Calculated properties

Task: estimate the LAK on r2SCAN geometries result for an O atom (bonded to 3 In; 2.90 Å from the defect) (the higher in coupling of 2 such) at interstitial H (charge -1; as H on metal; nearest metals In at 1.8 Å, In at 2.2 Å, In at 2.8 Å, Ga at 3.6 Å and In at 3.6 Å) in amorphous In-Ga-Zn oxide (In:Ga:Zn = 3:1:1) (remark: such values missed their lab check; a learned potential made the glass; the structure isn't a minimum in HSE06; usually not the lowest form at this charge; includes a lasting rearrangement of the glass).
Answer: quadrupole coupling C_Q of ¹⁷O 4.21 MHz

Task: estimate the r2SCAN result for an O atom (bonded to 2 In and 2 Zn; 3.00 Å from the defect) at interstitial H (charge +1; as a hydroxyl; nearest metals Zn at 2.6 Å, In at 2.6 Å, In at 2.7 Å, In at 2.7 Å and In at 2.8 Å) in amorphous multicomponent oxide with In, Ga and Zn cations in a mole ratio of 5:1:3 (remark: such values missed their lab check; a learned potential made the glass).
Answer: quadrupole coupling C_Q of ¹⁷O -1.72 MHz and field-gradient asymmetry η 0.46

Task: estimate the r2SCAN result for an O atom (bonded to 2 In and 1 Ga; 3.68 Å from the defect) at an O vacancy (charge 0; the missing O was bonded to 3 Ga; nearest metals Ga at 1.4 Å, Ga at 1.7 Å, Ga at 2.0 Å, Ga at 3.3 Å and Ga at 3.7 Å) in amorphous multicomponent oxide with In, Ga and Zn cations in a mole ratio of 1:4:1 (remark: such values missed their lab check; a learned potential made the glass; includes a lasting rearrangement of the glass; the sign means little, as η is near 1).
Answer: quadrupole coupling C_Q of ¹⁷O 3.23 MHz and field-gradient asymmetry η 1

Q: What does LAK on r2SCAN geometries give for an O atom (bonded to 1 In and 2 Ga at 1.86 to 2.07 Å) in amorphous In-Ga oxide (In:Ga = 1:5) (defect-free, quenched sample 4) (remark: such values missed their lab check; a learned potential made the glass)?
A: The quadrupole coupling C_Q of ¹⁷O is 5.37 MHz.

Q: What does r2SCAN give for an O atom (neighbours Ga at 1.86 Å (which has 3 O), Ga at 1.91 Å (5 O), Ga at 1.96 Å (5 O); 2.92 Å from the defect) at interstitial H (charge -1; as H on metal; nearest metals Ga at 1.5 Å, Ga at 2.5 Å, Ga at 2.8 Å, Ga at 2.9 Å and Ga at 2.9 Å) in amorphous Ga-Zn-O with Ga:Zn = 5:1 (remark: such values missed their lab check; a learned potential made the glass; usually not the lowest form at this charge; includes a lasting rearrangement of the glass; the sign means little, as η is near 1)?
A: The quadrupole coupling C_Q of ¹⁷O is -4.11 MHz and the field-gradient asymmetry η is 0.98.

Task: estimate the r2SCAN result for an O atom (bonded to 1 In and 3 Zn; 3.56 Å from the defect) at an O vacancy (charge +2; the missing O was bonded to 1 In and 3 Zn; nearest metals Zn at 2.1 Å, Zn at 2.1 Å, In at 2.5 Å, Zn at 2.8 Å and In at 3.3 Å) in amorphous In-Zn-O with In:Zn = 1:3 (remark: such values missed their lab check; a learned potential made the glass).
Answer: quadrupole coupling C_Q of ¹⁷O -1.42 MHz and field-gradient asymmetry η 0.13

Task: estimate the r2SCAN result for an O atom (bonded to 1 In and 2 Ga; 3.52 Å from the defect) at an O vacancy with one H 4.3 Å away (charge +1; as H on metal; the missing O was bonded to 2 In and 1 Ga; the metals nearest to the vacant site are Ga at 1.9 Å, In at 2.4 Å, In at 2.9 Å, Zn at 3.3 Å and Zn at 4.0 Å) in amorphous InGaZnO4 with a low mass density of 4.75 g cm⁻³ (remark: such values missed their lab check; a learned potential made the glass).
Answer: quadrupole coupling C_Q of ¹⁷O 5.14 MHz and field-gradient asymmetry η 0.57

Task: estimate the r2SCAN result for an O atom (bonded to 3 In and 1 Zn; 3.55 Å from the defect) at interstitial H (charge -1; as H on metal; nearest metals In at 1.9 Å, In at 2.0 Å, Zn at 2.9 Å, In at 3.1 Å and In at 3.1 Å) in amorphous In-Zn-O with In:Zn = 2:1 (remark: such values missed their lab check; a learned potential made the glass; usually not the lowest form at this charge).
Answer: quadrupole coupling C_Q of ¹⁷O -1.83 MHz and field-gradient asymmetry η 0.47

Q: What does LAK on r2SCAN geometries give for an O atom (bonded to 1 Ga and 3 Zn at 1.90 to 2.12 Å) in amorphous Ga-Zn oxide (Ga:Zn = 1:1) (defect-free, quenched sample 8) (remark: such values missed their lab check; a learned potential made the glass)?
A: The quadrupole coupling C_Q of ¹⁷O is -1.33 MHz.

Q: What does LAK on r2SCAN geometries give for an O atom (bonded to 3 In and 1 Zn at 1.92 to 2.44 Å) in amorphous In-Zn oxide (In:Zn = 5:1) (defect-free, quenched sample 7) (remark: such values missed their lab check; a learned potential made the glass)?
A: The quadrupole coupling C_Q of ¹⁷O is 2.68 MHz.

Task: estimate the LAK on r2SCAN geometries result for an O atom (bonded to 2 In and 1 Ga; 3.62 Å from the defect) at interstitial H (charge +1; as a hydroxyl; nearest metals Ga at 2.5 Å, In at 2.5 Å, Ga at 2.8 Å, Zn at 2.9 Å and In at 2.9 Å) in amorphous multicomponent oxide with In, Ga and Zn cations in a mole ratio of 2:1:3 (remark: such values missed their lab check; a learned potential made the glass).
Answer: quadrupole coupling C_Q of ¹⁷O 5.11 MHz

Q: What does HSE06 on r2SCAN geometries give for an O atom (bonded to 1 Ga and 2 Zn; 3.54 Å from the defect) at an O vacancy holding one H (charge +1; as H on metal; the missing O was bonded to 2 In and 1 Ga; nearest metals Ga at 1.9 Å, In at 1.9 Å, In at 2.5 Å, Ga at 2.9 Å and Zn at 3.0 Å) in amorphous multicomponent oxide with In, Ga and Zn cations in a mole ratio of 2:3:1 (remark: such values missed their lab check; a learned potential made the glass)?
A: The quadrupole coupling C_Q of ¹⁷O is 5.04 MHz.

Q: What does LAK on r2SCAN geometries give for an O atom (bonded to 4 In; 3.54 Å from the defect) at interstitial H (charge -1; as a hydroxyl; nearest metals In at 2.8 Å, In at 2.8 Å, In at 3.0 Å, In at 3.0 Å and In at 3.2 Å) in amorphous In-Ga-O with In:Ga = 2:1 (remark: such values missed their lab check; a learned potential made the glass; metals trap two of the electrons, and in HSE06 such forms are almost never as stable as charge +1; includes a lasting rearrangement of the glass)?
A: The quadrupole coupling C_Q of ¹⁷O is 1.82 MHz.

Task: estimate the r2SCAN with semicore states result for an O atom (bonded to 1 In, 1 Ga and 1 Zn at 1.85 to 2.05 Å) in amorphous multicomponent oxide with In, Ga and Zn cations in a mole ratio of 1:3:6 (non-defective cell, melt-quench realization 6) (remark: such values missed their lab check; a learned potential made the glass).
Answer: quadrupole coupling C_Q of ¹⁷O 5.21 MHz

Q: What does HSE06 on r2SCAN geometries give for an O atom (bonded to 3 Ga; 3.75 Å from the defect) at interstitial H (charge +1; as a hydroxyl; nearest metals Zn at 2.3 Å, Ga at 2.4 Å, Zn at 2.8 Å, Ga at 3.0 Å and Ga at 3.1 Å) in amorphous Ga-Zn-O with Ga:Zn = 2:1 (remark: such values missed their lab check; a learned potential made the glass)?
A: The quadrupole coupling C_Q of ¹⁷O is 5.90 MHz.

Q: What does LAK on r2SCAN geometries give for an O atom (bonded to 1 Ga and 3 Zn; 3.42 Å from the defect) at an O vacancy with one H 4.0 Å away (charge -1; as H on metal; the missing O was bonded to 1 Ga and 2 Zn; the metals nearest to the vacant site are Zn at 1.4 Å, Zn at 1.7 Å, Ga at 2.1 Å, Ga at 3.1 Å and Zn at 3.2 Å) in amorphous Ga-Zn-O with Ga:Zn = 1:2 (remark: such values missed their lab check; a learned potential made the glass; metals trap two of the electrons, and in HSE06 such forms are almost never as stable as charge +1)?
A: The quadrupole coupling C_Q of ¹⁷O is -3.62 MHz.

Q: What does r2SCAN give for an O atom (bonded to 2 Ga and 1 Zn; 1.67 Å from the defect) at interstitial H (charge +1; as a hydroxyl; nearest metals Ga at 2.4 Å, Ga at 2.5 Å, Ga at 2.5 Å, Zn at 2.6 Å and In at 3.1 Å) in amorphous multicomponent oxide with In, Ga and Zn cations in a mole ratio of 1:3:2 (remark: such values missed their lab check; a learned potential made the glass)?
A: The quadrupole coupling C_Q of ¹⁷O is 3.47 MHz and the field-gradient asymmetry η is 0.40.

Q: What does r2SCAN give for an O atom (bonded to 3 Ga; 2.87 Å from the defect) at an O vacancy holding one H (charge +1; as H on metal; the missing O was bonded to 1 In and 3 Ga; nearest metals Ga at 1.9 Å, Ga at 1.9 Å, Ga at 2.2 Å, In at 2.3 Å and Ga at 3.4 Å) in amorphous In-Ga oxide (In:Ga = 1:2) (remark: such values missed their lab check; a learned potential made the glass)?
A: The quadrupole coupling C_Q of ¹⁷O is -4.88 MHz and the field-gradient asymmetry η is 0.70.

Task: estimate the HSE06 on r2SCAN geometries result for an O atom (bonded to 2 In and 2 Ga; 2.78 Å from the defect) at interstitial H (charge -1; as H on metal; nearest metals Zn at 1.6 Å, In at 2.1 Å, In at 2.6 Å, In at 3.0 Å and In at 3.4 Å) in amorphous In-Ga-Zn oxide (In:Ga:Zn = 2:1:2) (remark: such values missed their lab check; a learned potential made the glass; usually not the lowest form at this charge).
Answer: quadrupole coupling C_Q of ¹⁷O 2.07 MHz

Task: estimate the r2SCAN result for an O atom (bonded to 1 In and 3 Zn; 3.17 Å from the defect) at interstitial H (charge +1; as a hydroxyl; nearest metals Zn at 2.3 Å, Zn at 2.4 Å, Zn at 2.8 Å, Zn at 2.8 Å and Zn at 2.8 Å) in amorphous In-Zn-O with In:Zn = 1:5 (remark: such values missed their lab check; a learned potential made the glass).
Answer: quadrupole coupling C_Q of ¹⁷O -1.56 MHz and field-gradient asymmetry η 0.24

Task: estimate the LAK on r2SCAN geometries result for an O atom (bonded to 1 Ga and 3 Zn; 3.49 Å from the defect) at interstitial H (charge -1; as a hydroxyl; nearest metals Zn at 2.5 Å, Zn at 2.5 Å, Zn at 2.8 Å, Zn at 2.9 Å and Ga at 3.0 Å) in amorphous Ga-Zn oxide (Ga:Zn = 1:5) (remark: such values missed their lab check; a learned potential made the glass; metals trap two of the electrons, and in HSE06 such forms are almost never as stable as charge +1; includes a lasting rearrangement of the glass; the sign means little, as η is near 1).
Answer: quadrupole coupling C_Q of ¹⁷O 1.66 MHz

Q: What does LAK on r2SCAN geometries give for an O atom (bonded to 1 In, 2 Ga and 1 Zn at 1.92 to 2.18 Å) in amorphous multicomponent oxide with In, Ga and Zn cations in a mole ratio of 1:2:1 (non-defective cell, melt-quench realization 8) (remark: such values missed their lab check; a learned potential made the glass)?
A: The quadrupole coupling C_Q of ¹⁷O is -1.27 MHz.

Task: estimate the r2SCAN with semicore states result for an O atom (bonded to 3 In and 1 Ga at 1.98 to 2.48 Å) in amorphous In-Ga-O with In:Ga = 3:1 (non-defective cell, melt-quench realization 7) (remark: such values missed their lab check; a learned potential made the glass).
Answer: quadrupole coupling C_Q of ¹⁷O -4.21 MHz

Q: What does r2SCAN give for an O atom (bonded to 1 In, 1 Ga and 2 Zn; 3.09 Å from the defect) at an O vacancy (charge 0; the missing O was bonded to 3 In and 1 Zn; nearest metals In at 1.9 Å, Zn at 1.9 Å, In at 2.1 Å, In at 3.2 Å and Zn at 3.5 Å) in amorphous multicomponent oxide with In, Ga and Zn cations in a mole ratio of 3:2:1 (remark: such values missed their lab check; a learned potential made the glass; it may ionize in a larger cell)?
A: The quadrupole coupling C_Q of ¹⁷O is 2.39 MHz and the field-gradient asymmetry η is 0.60.